First-principles data

Compound, Space group, Case, Method, Remark, Result, experiment
HfSSe, P-3m1, -, r2SCAN+D3(BJ), -, cell parameter a 3.682 Å; lattice parameter c 12.07 Å, a = 3.682 Å (CdI2 type)
body-centered tetragonal indium, -, -, DFT (PBE), "doubtful: the k-mesh, or the interpolation on it, may be too coarse", cell parameter a 3.471 Å; lattice parameter c 4.559 Å; avg. NN distance r_NN 3.350 Å, "a = 3.25, c = 4.95 Å (tetragonal)"
YSc4N5, I4/mmm, "zirconium incorporated on the yttrium sublattice, substitution level 1/5", r2SCAN meta-GGA, -, cell parameter a 3.238 Å; lattice parameter c 22.83 Å; mean distance between the dopant and its 6 nearest neighbours 2.238 Å; relative variation of the volume per atom -1.149 %, -
ZrTi5N6, C2/m, -, DFT (PBE), -, cell parameter a 15.83 Å; lattice parameter b 3.051 Å; lattice parameter c 5.284 Å, -
wurtzite tin carbide, -, "aluminum incorporated on the tin sublattice, substitution level 1/18", DFT (PBEsol), -, cell parameter a 3.529 Å; lattice parameter c 5.795 Å; mean distance between the dopant and its 4 nearest neighbours 2.056 Å; relative variation of the volume per atom -1.351 %, -
Hf2Zr3NbN6, P2/m, -, DFT (PBEsol), -, cell parameter a 5.525 Å; lattice parameter b 3.190 Å; lattice parameter c 7.785 Å, -
PbSnSe3, P3m1, -, rev-vdW-DF2, -, cell parameter a 4.018 Å; lattice parameter c 9.848 Å; ρ_calc 6.787 g/cm^3; avg. NN distance r_NN 2.809 Å; mean spacing of neighbouring layers 9.848 Å, -
In5PAs4, R3m, -, DFT (PBEsol), -, cell parameter a 4.279 Å; lattice parameter c 52.34 Å; ρ_calc 5.429 g/cm^3; avg. NN distance r_NN 2.608 Å; shortest interatomic distance 2.552 Å, -
Ga4P3N, P-43m, -, DFT (PBE), -, cell parameter a 5.268 Å, -
Ni3In2Bi2, C2/m, -, r2SCAN meta-GGA, -, cell parameter a 12.78 Å; lattice parameter b 4.133 Å; lattice parameter c 5.469 Å; ρ_calc 9.985 g/cm^3; avg. NN distance r_NN 2.619 Å; conventional unit cell angle β 108.5 degrees, -
GeSi11, P-4m2, "B substituting for Si (site 4 of 6), 9.09% B", DFT (PBE), -, cell parameter a 3.779 Å; lattice parameter c 16.12 Å; mean distance between the dopant and its 4 nearest neighbours 2.129 Å; relative variation of the volume per atom -7.148 %, -
Ni2SbPS6, P31m, "copper incorporated on the nickel sublattice, 16.7% Cu doping", rev-vdW-DF2, -, cell parameter a 5.943 Å; lattice parameter c 6.238 Å; mean distance between the dopant and its 6 nearest neighbours 2.458 Å; relative variation of the volume per atom 0.402 %, -